tetragonal Cu1 O1 S1 Sc1 in P4/nmm, no. 129 | PBEsol, of the electrons alone, at long wavelengths | refractive index: 2.979 | birefringence: 0.187
Cs2PtI6 in Fm-3m, temperature: 300 | Boltzmann equation in r²SCAN+rVV10 | mean lattice thermal conductivity at 300 K by the Boltzmann equation in r2SCAN: 0.35 W/(m K)
orthorhombic WIrPt intermetallic in Pnma, no. 62 | r²SCAN | formation energy: -0.2 eV per atom
NiZnGe in F-43m | r²SCAN | volume: 15 Å³ per atom
monoclinic copper zirconium chloride (Cu₂ZrCl₆) in Cm, no. 8 | HSE | theoretical band gap: 3.3 eV
cubic Al4 Br12 Rb3 Sb1 in I23, no. 197 | r²SCAN+rVV10 | highest vibration at Γ, without the longitudinal shift: 398 cm⁻¹ | strongest Raman line between 120 and 400 cm⁻¹: 173 cm⁻¹ | scattering efficiency of the strongest Raman line between 120 and 400 cm⁻¹: 258.6 10⁻⁹ per cm and steradian | scattering efficiency of all the Raman lines between 120 and 400 cm⁻¹, longitudinal ones aside: 278.2 10⁻⁹ per cm and steradian | share of the strongest Raman line between 120 and 400 cm⁻¹ in the spectrum's area: 43 %
CdCl2-type cadmium bromide | r²SCAN | electronic permittivity: 3.77
triclinic As2 Ba1 Cd1 O7 in P1̄, no. 2 | r²SCAN | mean mass of the heavier carrier: 2.74 mₑ | ratio of the heavier carrier's mean mass to the lighter one's: 6.52